First-principles data

crystal & system & method & remark & result \\
\hline
amorphous oxide with a metal composition of In:Ga:Zn = 1:1:2 & Zn atom (bonded to 4 O; to 5 O without the defect; 2.23 Å from the defect) at interstitial H (charge +1; as a hydroxyl; nearest metals Zn at 2.2 Å, Zn at 2.4 Å, Zn at 2.5 Å, Ga at 2.5 Å and In at 2.7 Å) & LAK on r2SCAN geometries & such values missed their lab check; a learned potential made the glass; the sign means little, as η is near 1 & ⁶⁷Zn quadrupolar coupling constant C_Q -23.2 MHz \\
amorphous indium-zinc oxide (1:2 In:Zn) & Zn atom (neighbours O at 1.89, 1.96 and 1.99 Å; H at 1.76 Å; nearest metal Zn at 2.86 Å; 1.76 Å from the defect) at an O vacancy holding one H (charge +1; as H on metal; the missing O was bonded to 1 In and 2 Zn; nearest metals Zn at 1.9 Å, In at 2.0 Å, Zn at 2.0 Å, In at 3.2 Å and Zn at 3.3 Å) & HSE06 on r2SCAN geometries & such values missed their lab check; a learned potential made the glass & ⁶⁷Zn quadrupolar coupling constant C_Q 18.0 MHz; asymmetry parameter η of the electric field gradient tensor 0.43 \\
amorphous In-Ga-Zn oxide (In:Ga:Zn = 2:2:1) & Zn atom (bonded to 4 O; 3.38 Å from the defect) at interstitial H (charge +1; as a hydroxyl; nearest metals Ga at 2.4 Å, In at 2.6 Å, In at 2.7 Å, In at 3.0 Å and Ga at 3.3 Å) & HSE06 on r2SCAN geometries & such values missed their lab check; a learned potential made the glass; includes a lasting rearrangement of the glass & ⁶⁷Zn quadrupolar coupling constant C_Q 14.7 MHz \\
amorphous InGaZnO4 of low density (5.24 g/cm³) & Zn atom (bonded to 4 O; to 5 O without the defect; 4.00 Å from the defect) at an O vacancy holding one H (charge +1; as H on metal; the missing O was bonded to 2 In and 1 Ga; nearest metals In at 2.0 Å, Ga at 2.0 Å, In at 2.1 Å, Ga at 3.0 Å and In at 3.5 Å) & LAK on r2SCAN geometries & such values missed their lab check; a learned potential made the glass & ⁶⁷Zn quadrupolar coupling constant C_Q 23.4 MHz \\
amorphous In-Zn oxide (In:Zn = 1:1) & Zn atom (bonded to 4 O; 3.45 Å from the defect) at an O vacancy (charge 0; the missing O was bonded to 3 In and 1 Zn; nearest metals Zn at 1.9 Å, In at 2.1 Å, In at 2.2 Å, In at 2.7 Å and Zn at 3.3 Å) & LAK on r2SCAN geometries & such values missed their lab check; a learned potential made the glass; the structure isn't a minimum in HSE06; it may ionize in a larger cell & ⁶⁷Zn quadrupolar coupling constant C_Q 11.7 MHz \\
amorphous In-Ga-Zn oxide (In:Ga:Zn = 1:3:2) & Zn atom (bonded to 4 O; 3.51 Å from the defect) at interstitial H (charge +1; as a hydroxyl; nearest metals Ga at 2.5 Å, Ga at 2.6 Å, In at 2.9 Å, In at 3.3 Å and Zn at 3.5 Å) & r²SCAN & such values missed their lab check; a learned potential made the glass & ⁶⁷Zn quadrupolar coupling constant C_Q 34.3 MHz; asymmetry parameter η of the electric field gradient tensor 0.24 \\
amorphous indium-zinc oxide (1:3 In:Zn) & Zn atom (bonded to 4 O at 1.94 to 2.02 Å) (the highest in coupling of 3 such), defect-free, quenched sample 4 & r2SCAN with semicore states & such values missed their lab check; a learned potential made the glass & ⁶⁷Zn quadrupolar coupling constant C_Q 23.0 MHz \\
amorphous oxide with a metal composition of In:Ga:Zn = 5:1:6 & Zn atom (bonded to 4 O; 2.39 Å from the defect) at interstitial H (charge -1; as a hydroxyl; nearest metals Zn at 2.4 Å, Ga at 2.5 Å, Zn at 2.6 Å, In at 2.8 Å and In at 3.0 Å) & LAK on r2SCAN geometries & such values missed their lab check; a learned potential made the glass; it may ionize in a larger cell; metals trap two of the electrons, and in HSE06 such forms are almost never as stable as charge +1 & ⁶⁷Zn quadrupolar coupling constant C_Q 31.3 MHz \\
amorphous oxide with a metal composition of In:Ga:Zn = 2:1:1 & Zn atom (bonded to 4 O at 1.87 to 2.10 Å), defect-free, quenched sample 5 & r2SCAN with semicore states & such values missed their lab check; a learned potential made the glass & ⁶⁷Zn quadrupolar coupling constant C_Q -21.7 MHz \\
amorphous oxide with a metal composition of In:Ga:Zn = 1:3:6 & Zn atom (with a share of the trapped electrons; neighbours O at 1.98, 2.04 and 2.08 Å; nearest metal Zn at 2.71 Å; 1.64 Å from the defect) at an O vacancy (charge 0; the missing O was bonded to 1 In and 2 Zn; nearest metals Zn at 1.6 Å, Zn at 1.7 Å, In at 1.9 Å, Zn at 3.0 Å and Zn at 3.0 Å) & HSE06 on r2SCAN geometries & such values missed their lab check; a learned potential made the glass & ⁶⁷Zn quadrupolar coupling constant C_Q 13.5 MHz; asymmetry parameter η of the electric field gradient tensor 0.71 \\
amorphous In-Ga-Zn oxide (In:Ga:Zn = 1:1:4) & Zn atom (bonded to 4 O; 3.65 Å from the defect) at an O vacancy (charge 0; the missing O was bonded to 1 Ga and 2 Zn; nearest metals Zn at 1.5 Å, Ga at 1.6 Å, Zn at 1.8 Å, Zn at 3.4 Å and In at 3.6 Å) & r²SCAN & such values missed their lab check; a learned potential made the glass & ⁶⁷Zn quadrupolar coupling constant C_Q 9.4 MHz; asymmetry parameter η of the electric field gradient tensor 0.75 \\
amorphous In-Ga-Zn oxide (In:Ga:Zn = 4:2:3) & Zn atom (bonded to 4 O at 1.89 to 2.13 Å), defect-free, quenched sample 3 & r2SCAN with semicore states & such values missed their lab check; a learned potential made the glass & ⁶⁷Zn quadrupolar coupling constant C_Q 32.1 MHz \\